First-principles data

AM05 gives La₃Y₂LuSb₃Bi₃ (Cm) (remark: doubtful: it includes the strain energy of another functional's geometry) a mixing energy relative to LaYSbBi and LaLuSbBi in the R3m structure of 0.805 meV per atom.